Calculations on TiVPtS<sub>6</sub> (space group Cm, no. 8) (ε<sub>biax</sub> = -3% in the (010) plane) with LDA yield a net magnetization of 0.11 Bohr magnetons per atom.
Calculations on Co<sub>2</sub>Pt<sub>4</sub>AuCu (space group P4mm, no. 99) with r²SCAN yield a net magnetization of 0.66 Bohr magnetons per atom.
Calculations on NiCu<sub>5</sub> (space group Cmmm, no. 65) (10 GPa) with LDA yield a calculated bandgap energy of 0.00 eV.
With PBEsol, we obtain for Rb<sub>2</sub>MnFeC<sub>6</sub>N<sub>6</sub> (space group Fm-3m, no. 225) a bulk modulus B<sub>0</sub> of 91 GPa.